Computed values

| Compound | Space group | Case | Functional | Remark | Result |
|---|---|---|---|---|---|
| BaCaZn | P4/mmm, tetragonal | (110)-oriented surface, slab thickness = 5.5 Å | SOGGA | - | work function 2.56 eV |
| Ta3B2 | P4/mbm, tetragonal | Zr-for-Ta substitution (Zr_Ta) (12-fold site), substitution level 1/24 | r2SCAN+SOC | doubtful: the average over energy may be far from the value at the Fermi level itself, and can even change the other way | mean density of states in a window of roughly ±0.4 eV centred on EF 0.299 states/eV per atom |
| ilmenite ZnSnO3 | - | (10-11)-oriented surface, slab thickness = 13.1 Å | r2SCAN+D3(BJ)-ATM | - | surface formation energy 2.04 J m-2 |
| SnGe2Si3N8 | Imm2, orthorhombic | C-for-N substitution (C_N) (next to 2 Ge and 2 Si), substitution level 1/16 | DFT-HSE06 | - | calculated E_LUMO − E_HOMO 0.000 eV |
| V2Ir9Zn | P4/mmm | Cr substituting for V, 1 in 8 | DFT-HSE06 | - | mean density of states in a window of roughly ±0.4 eV centred on EF 0.532 states/eV per atom |
| Sc3Pt2Au | P4/mmm, tetragonal | neutral vacancy on the Sc sublattice (V_Sc) (8-fold site), relative to the pure elements, supercell of 24 atoms | TM | doubtful: it includes the strain energy of another functional's geometry | E_f 3.19 eV |
| Sr4PbS5 | I4/mmm, tetragonal | - | r2SCANh | - | calculated widest DOS gap near the Fermi level EF 2.169 eV; calculated E_LUMO − E_HOMO 2.169 eV |
| Au2CuAgS8 | P2, monoclinic | - | DFT-r2SCAN | - | cell volume per atom 19.9 Å3/atom |